Relaxed structures from a DFT study of a recoiling Si atom in Si3N4; β-Si3N4 structure, bonded to 4 N, 182-atom cell at 0 K, 34° from pointing at a bonded neighbour, on a line that passes 0.3 Å from the Si atom 3.0 Å ahead

They can include metastable forms, forms that only their symmetry keeps from distorting, and reference structures, such as a clean host or a free molecule. Many lattices were held, and may come from another functional. Learned potentials proposed many of the starting structures, and made any amorphous part.

A supercell after a recoil (104 N and 78 Si atoms), relaxed in r2SCAN:
182
Lattice="11.4032 6.5836 0 11.4032 -6.5836 2.9051 7.6021 0 -11.6204" pbc="T T T"
Si 9.822 1.068 -11.009
Si 12.79 1.504 -11.017
N 11.183 2.131 -11.01
Si 18.532 3.801 -11.017
N 20.057 4.59 -11.032
Si 17.221 -1.607 -9.678
N 12.29 -2.482 -9.578
Si 9.481 -1.575 -9.566
Si 20.168 -1.238 -9.554
N 9.784 0.128 -9.558
N 17.309 0.089 -9.559
N 21.202 1.701 -9.553
N 13.603 1.953 -9.551
Si 22.806 2.491 -9.557
Si 15.202 2.608 -9.557
N 22.256 4.075 -9.585
N 14.983 4.315 -9.556
N 17.723 4.278 -9.555
N 18.772 -2.299 -9.536
N 14.641 -1.872 -9.472
Si 13.074 -1.06 -9.529
Si 16.364 5.344 -9.548
Si 16.591 -5.171 -8.102
N 19.805 -4.51 -8.106
N 15.022 -4.426 -8.1
Si 22.369 -2.74 -8.099
N 23.949 -2.024 -8.097
N 20.128 -0.326 -8.086
N 27.819 -0.297 -8.102
N 12.716 -0.204 -8.083
Si 9.816 1.068 -8.106
Si 17.377 1.051 -8.101
Si 25.022 1.079 -8.091
Si 20.357 1.394 -8.11
Si 12.784 1.512 -8.086
N 23.542 1.922 -8.068
N 11.178 2.13 -8.104
N 15.986 2.082 -8.101
N 18.758 2.078 -8.101
Si 18.531 3.799 -8.095
N 20.064 4.578 -8.098
N 16.416 6.289 -8.093
Si 14.966 -2.707 -8.008
N 11.198 -2.29 -6.709
N 18.753 -2.317 -6.659
Si 17.151 -1.67 -6.658
Si 9.59 -1.619 -6.687
Si 12.58 -1.237 -6.699
N 9.8 0.111 -6.662
N 17.305 0.069 -6.671
N 21.176 1.884 -6.653
Si 22.778 2.556 -6.675
N 17.408 -4.705 -6.649
Si 19 -4.026 -6.648
N 21.544 -2.261 -6.649
N 14.03 -2.224 -6.644
Si 24.8 -1.59 -6.647
Si 20.13 -1.261 -6.644
N 25.049 0.123 -6.641
N 13.599 1.955 -6.629
Si 15.195 2.607 -6.64
N 14.979 4.317 -6.649
N 17.726 4.283 -6.635
Si 13.387 4.984 -6.647
Si 16.363 5.344 -6.635
Si 16.576 -5.156 -5.187
N 14.987 -4.476 -5.19
N 19.806 -4.505 -5.196
Si 14.78 -2.766 -5.168
Si 22.366 -2.742 -5.198
N 8.748 -2.071 -5.229
N 16.365 -2.081 -5.163
N 23.949 -2.033 -5.2
N 4.997 -0.298 -5.178
N 12.604 -0.296 -5.223
N 20.165 -0.306 -5.199
Si 17.375 1.042 -5.202
Si 9.811 1.062 -5.211
Si 25.008 1.069 -5.197
Si 12.777 1.435 -5.198
Si 20.357 1.422 -5.204
N 8.405 2.078 -5.202
N 11.184 2.108 -5.202
N 15.99 2.079 -5.193
N 18.759 2.082 -5.204
N 23.601 2.082 -5.212
Si 10.974 3.825 -5.197
Si 18.561 3.805 -5.196
N 12.552 4.541 -5.192
Si 11.391 -4.007 -3.761
N 11.186 -2.288 -3.783
Si 9.594 -1.615 -3.792
Si 12.564 -1.241 -3.767
N 9.775 0.11 -3.763
N 21.206 1.872 -3.756
N 17.415 -4.707 -3.74
Si 18.999 -4.005 -3.744
N 13.965 -2.267 -3.733
N 18.792 -2.29 -3.74
N 21.568 -2.256 -3.743
Si 17.207 -1.612 -3.727
Si 4.966 -1.244 -3.715
Si 20.165 -1.243 -3.74
N 17.366 0.112 -3.742
N 24.986 0.12 -3.746
N 6.012 1.875 -3.743
N 13.605 1.884 -3.742
Si 7.596 2.578 -3.749
Si 15.191 2.583 -3.733
N 10.165 4.322 -3.747
N 14.984 4.3 -3.73
N 17.769 4.314 -3.732
Si 13.392 4.979 -3.736
Si 13.611 -5.522 -2.294
Si 16.581 -5.16 -2.286
N 12.201 -4.518 -2.308
N 14.991 -4.481 -2.293
Si 7.184 -2.757 -2.283
Si 14.788 -2.767 -2.287
N 8.778 -2.073 -2.339
N 16.37 -2.062 -2.28
N 5.005 -0.303 -2.253
N 12.597 -0.296 -2.309
N 20.196 -0.295 -2.294
Si 9.8 1.063 -2.313
Si 17.405 1.069 -2.289
Si 5.18 1.425 -2.286
Si 12.765 1.431 -2.295
Si 20.376 1.428 -2.297
N 8.399 2.078 -2.298
N 11.175 2.103 -2.307
N 15.994 2.08 -2.281
N 18.788 2.11 -2.287
Si 10.969 3.819 -2.295
N 12.554 4.533 -2.284
Si 11.404 -4.023 -0.855
N 11.237 -2.309 -0.905
Si 9.669 -1.624 -0.935
Si 12.591 -1.257 -0.866
N 9.771 0.103 -0.865
N 6.001 1.949 -0.857
Si 7.596 2.603 -0.854
N 10.126 4.286 -0.856
N 13.992 -2.262 -0.839
N 18.795 -2.29 -0.833
N 6.416 -2.242 -0.804
Si 17.209 -1.603 -0.832
Si 4.986 -1.25 -0.768
Si 20.169 -1.24 -0.839
N 2.206 0.118 -0.837
N 17.439 0.11 -0.849
N 24.988 0.12 -0.837
N 13.57 1.89 -0.839
N 21.217 1.87 -0.844
Si 15.174 2.557 -0.815
N 14.995 4.295 -0.79
Si 13.393 4.971 -0.822
N 8.907 -2.155 0.492
Si 13.622 -5.519 0.615
N 12.206 -4.505 0.611
N 14.994 -4.471 0.612
Si 14.79 -2.754 0.616
Si 7.287 -2.724 0.619
N 16.361 -2.026 0.623
N 12.541 -0.333 0.59
N 20.204 -0.283 0.612
N 5.135 -0.211 0.623
Si 9.776 1.055 0.587
Si 17.405 1.059 0.607
Si 12.758 1.392 0.618
Si 20.368 1.441 0.61
N 15.922 1.899 0.577
N 8.383 2.077 0.604
N 11.159 2.081 0.617
N 18.774 2.137 0.647
N 9.803 -4.687 2.069
Si 11.4 -4.024 2.063
N 13.959 -2.257 2.062
N 18.786 -2.271 2.071
Si 17.201 -1.585 2.075
Si 20.163 -1.239 2.059
N 17.453 0.129 2.076

A supercell after a recoil (104 N and 78 Si atoms), relaxed in r2SCAN:
182
Lattice="11.4032 6.5836 0 11.4032 -6.5836 2.9051 7.6021 0 -11.6204" pbc="T T T"
Si 9.819 1.066 -10.981
Si 12.86 1.494 -10.96
N 11.237 2.062 -10.983
N 16.034 2.075 -10.995
Si 18.648 3.855 -10.976
N 20.257 4.53 -10.954
N 15.012 4.309 -9.556
N 17.822 4.363 -9.551
N 18.722 -2.273 -9.529
N 11.388 -2.24 -9.498
Si 9.717 -1.583 -9.515
Si 17.197 -1.468 -9.52
Si 20.15 -1.241 -9.479
N 9.886 0.124 -9.537
N 17.487 0.21 -9.543
N 13.64 1.899 -9.49
N 21.332 1.891 -9.542
Si 15.246 2.597 -9.519
Si 22.88 2.62 -9.47
Si 16.394 5.345 -9.537
Si 12.772 -1.169 -9.266
N 14.666 -0.965 -9.038
N 15.814 -1.745 -8.484
Si 16.628 -5.177 -8.058
N 19.801 -4.566 -8.096
N 24 -2.119 -8.074
N 20.244 -0.274 -8.076
N 27.806 -0.301 -8.098
Si 9.841 1.079 -8.072
Si 20.43 1.433 -8.071
N 11.196 2.152 -8.066
N 16.064 2.151 -8.094
N 18.878 2.16 -8.14
Si 18.644 3.847 -8.109
N 20.246 4.545 -8.102
N 16.401 6.291 -8.093
Si 22.39 -2.773 -8.042
Si 17.473 1.095 -8.025
Si 25.111 1.138 -8.007
Si 12.78 1.495 -8.014
N 23.688 2.126 -8.05
N 15.102 -4.382 -7.896
N 12.434 -0.209 -7.912
Si 15.398 -2.716 -7.16
N 18.85 -2.335 -6.701
N 17.427 0.194 -6.672
N 17.816 4.345 -6.669
N 17.434 -4.726 -6.615
Si 19.018 -3.946 -6.623
N 11.19 -2.281 -6.578
N 21.63 -2.214 -6.621
Si 9.615 -1.587 -6.622
Si 24.817 -1.619 -6.618
Si 20.089 -1.278 -6.633
N 9.8 0.126 -6.621
N 24.97 0.109 -6.613
N 13.651 1.901 -6.586
N 21.261 1.877 -6.62
Si 15.257 2.584 -6.627
Si 22.828 2.597 -6.589
N 15.019 4.304 -6.615
Si 13.422 4.945 -6.601
Si 16.397 5.341 -6.648
N 13.886 -2.313 -6.452
Si 12.553 -1.234 -6.512
N 16.162 -2.281 -5.309
Si 17.426 1.029 -5.277
Si 16.564 -5.144 -5.167
N 19.814 -4.56 -5.179
Si 22.384 -2.718 -5.172
N 24 -2.069 -5.155
N 8.759 -2.034 -5.192
N 5.005 -0.294 -5.187
N 20.218 -0.3 -5.175
Si 9.823 1.079 -5.188
Si 20.389 1.41 -5.179
N 8.415 2.086 -5.192
N 11.206 2.114 -5.169
N 16.047 2.129 -5.166
N 18.821 2.112 -5.15
Si 10.986 3.826 -5.177
Si 18.597 3.802 -5.222
N 14.923 -4.56 -5.075
N 12.587 -0.274 -5.078
Si 24.962 1 -5.129
Si 12.801 1.446 -5.14
N 23.605 2.078 -5.132
N 12.584 4.5 -5.148
Si 14.61 -2.864 -4.951
Si 17.137 -1.69 -3.977
Si 19.002 -4.02 -3.754
N 18.758 -2.313 -3.782
Si 20.134 -1.261 -3.753
Si 4.992 -1.244 -3.753
N 17.326 0.056 -3.805
N 17.786 4.319 -3.777
N 17.415 -4.725 -3.719
Si 11.381 -3.998 -3.69
N 11.155 -2.279 -3.691
N 21.573 -2.248 -3.709
Si 9.58 -1.585 -3.749
N 9.8 0.134 -3.733
N 24.937 0.083 -3.672
N 6.023 1.883 -3.724
N 13.648 1.889 -3.692
N 21.215 1.872 -3.708
Si 7.617 2.57 -3.744
Si 15.232 2.594 -3.744
N 10.191 4.324 -3.715
N 15.011 4.313 -3.687
Si 13.417 4.977 -3.71
N 13.849 -2.309 -3.557
Si 12.517 -1.226 -3.639
N 16.356 -2.116 -2.364
Si 17.394 0.981 -2.353
Si 18.607 3.764 -2.373
Si 16.578 -5.153 -2.274
N 8.74 -2.029 -2.292
N 5.028 -0.276 -2.283
N 20.178 -0.32 -2.273
Si 9.858 1.102 -2.302
Si 12.814 1.435 -2.25
Si 20.379 1.395 -2.277
Si 5.189 1.459 -2.273
N 8.44 2.095 -2.29
N 11.239 2.135 -2.279
N 16.039 2.084 -2.283
N 18.775 2.051 -2.283
Si 11.01 3.839 -2.27
Si 13.59 -5.528 -2.244
N 12.19 -4.503 -2.238
N 14.976 -4.498 -2.221
Si 14.775 -2.783 -2.197
N 12.591 -0.276 -2.204
N 12.596 4.53 -2.248
N 6.309 -2.346 -0.96
Si 17.186 -1.702 -0.904
Si 9.622 -1.53 -0.882
Si 4.957 -1.249 -0.892
N 17.303 0.028 -0.875
N 9.86 0.179 -0.859
Si 15.218 2.588 -0.871
Si 11.385 -3.994 -0.798
N 11.178 -2.272 -0.794
N 13.978 -2.256 -0.755
N 18.798 -2.307 -0.837
Si 20.176 -1.268 -0.831
Si 12.576 -1.237 -0.764
N 2.259 0.112 -0.814
N 24.978 0.116 -0.79
N 6.054 1.884 -0.822
N 13.687 1.85 -0.788
N 21.192 1.895 -0.813
Si 7.648 2.583 -0.832
N 10.227 4.341 -0.807
N 15.011 4.303 -0.782
Si 13.415 4.992 -0.807
Si 17.756 3.237 0.492
Si 13.613 -5.504 0.646
N 16.386 -2.073 0.635
N 8.719 -1.742 0.559
N 20.217 -0.323 0.628
Si 17.45 0.805 0.625
Si 9.88 1.109 0.623
Si 20.403 1.398 0.634
N 18.755 1.907 0.602
N 11.263 2.147 0.611
N 16.222 2.21 0.614
N 12.197 -4.496 0.654
N 14.999 -4.471 0.658
Si 14.783 -2.755 0.684
N 5.428 -0.377 0.661
N 12.62 -0.289 0.68
Si 12.828 1.431 0.664
Si 7.104 -1.352 0.919
N 9.793 -4.693 2.081
Si 11.386 -3.992 2.112
N 13.952 -2.292 2.127
N 18.829 -2.294 2.076
Si 17.227 -1.658 2.11
Si 20.208 -1.257 2.086
N 17.389 0.088 2.16
